Task: estimate the DFT-r2SCAN result for Ti2VSn [P4/mmm].
Answer: ΔE_f -0.24 eV atom⁻¹

Task: estimate the SevenNet-0 (machine-learned potential) result for SrAg2S2 [P-3m1].
Answer: ΔE_f -0.90 eV atom⁻¹

Q: What does BLYP give for Ba2ZrTiSe6 [Fm-3m]?
A: The ΔE_f is -1.55 eV atom⁻¹.

Task: estimate the DFT-r2SCAN result for MgZn2S2Te [P3m1].
Answer: ΔE_f -1.01 eV atom⁻¹

Task: estimate the PET-OMat-S (machine-learned potential) result for LaCuAlSi2 [I4mm].
Answer: ΔE_f -0.44 eV atom⁻¹

Task: estimate the r2SCAN+D4 result for Al2S2Te [I41md].
Answer: ΔE_f -1.07 eV atom⁻¹

Q: What does BLYP give for AlAu2Cu9 [P-3m1]?
A: The ΔE_f is -0.07 eV atom⁻¹.

Task: estimate the SevenNet-l3i5+D3(BJ) (machine-learned potential) result for CaBiO3 [R3].
Answer: ΔE_f -1.96 eV atom⁻¹

Q: What does DFT-PBEsol give for Ba2TiTaO6 [P4/mmm]?
A: The ΔE_f is -3.15 eV atom⁻¹.

Task: estimate the DFT-PBEsol result for IrRh3P4S4 [R3].
Answer: ΔE_f -0.85 eV atom⁻¹

Q: What does r2SCAN+D3(BJ) give for SnPt2S2Te2Se2 [Cm]?
A: The ΔE_f is -0.46 eV atom⁻¹.

Task: estimate the DFT-PBEsol result for RuRh3Al4 [Pmmm].
Answer: ΔE_f -1.02 eV atom⁻¹

Q: What does DFT-r2SCAN give for AlPdGa [P-6m2]?
A: The ΔE_f is -0.33 eV atom⁻¹.

Q: What does DFT (LDA) give for NaCu2VSe4 [P-42m] (remark: doubtful: it includes the strain energy of another functional's geometry)?
A: The ΔE_f is -0.54 eV atom⁻¹.

Q: What does r2SCAN+rVV10 give for CdHg5S2Te4 [P3m1]?
A: The ΔE_f is -0.21 eV atom⁻¹.

Task: estimate the RPA@PBEsol result for NaFeSe2 [I-4m2] (remark: not the ground state; doubtful: it includes the strain energy of another functional's geometry).
Answer: ΔE_f -0.44 eV atom⁻¹

Q: What does DFT-PBEsol give for Lu3ScTe3O4 [Amm2]?
A: The ΔE_f is -2.52 eV atom⁻¹.

Task: estimate the SevenNet-l3i5 (machine-learned potential) result for InAl3N3P [P3m1].
Answer: ΔE_f -0.63 eV atom⁻¹

Task: estimate the DFT (LDA) result for Sn2Ge3SeTe4 [R3m] (remark: doubtful: it includes the strain energy of another functional's geometry).
Answer: ΔE_f -0.18 eV atom⁻¹

Task: estimate the DFT (LDA) result for Rb2NbO3F [I4mm] (remark: doubtful: it includes the strain energy of another functional's geometry).
Answer: ΔE_f -2.87 eV atom⁻¹

Task: estimate the PET-MAD-S 1.6 (machine-learned potential) result for MgAg2Al2 [C2/m].
Answer: ΔE_f -0.10 eV atom⁻¹

Task: estimate the SevenNet-0 (machine-learned potential) result for Y2Sc6C [Fm-3m].
Answer: ΔE_f -0.13 eV atom⁻¹

Task: estimate the SevenNet-l3i5 (machine-learned potential) result for Sr2HfO3F2 [P4/nmm].
Answer: ΔE_f -3.51 eV atom⁻¹

Task: estimate the optB88-vdW result for Nb2N [Pnnm] (remark: doubtful: it includes the strain energy of another functional's geometry).
Answer: ΔE_f -0.98 eV atom⁻¹
Experimentally, Nb2N (phase not stated) has a formation enthalpy of -253.1 kJ/mol (298 K).

Task: estimate the DFT (LDA) result for RbNaZnO2 [C2/m] (remark: doubtful: it includes the strain energy of another functional's geometry).
Answer: ΔE_f -1.51 eV atom⁻¹

Q: What does r2SCAN+rVV10 give for TaPt5 [C2/m]?
A: The ΔE_f is -0.57 eV atom⁻¹.

Q: What does DFT-r2SCAN give for BaSr4N2O2 [C2/m]?
A: The ΔE_f is -1.48 eV atom⁻¹.

Task: estimate the TM result for Co2Fe7 [P-31m].
Answer: ΔE_f 0.24 eV atom⁻¹

Q: What does DFT-r2SCAN give for LaZn3Al [I4mm]?
A: The ΔE_f is -0.42 eV atom⁻¹.

Q: What does WC give for AuGaSe2 [P4_2/m]?
A: The ΔE_f is -0.29 eV atom⁻¹.

Task: estimate the MS0 result for TiIrAgGa [F-43m].
Answer: ΔE_f -0.44 eV atom⁻¹

Task: estimate the PET-MAD-S 1.6+D3(BJ) (machine-learned potential) result for Cd4HgSTe4 [R3m].
Answer: ΔE_f -0.50 eV atom⁻¹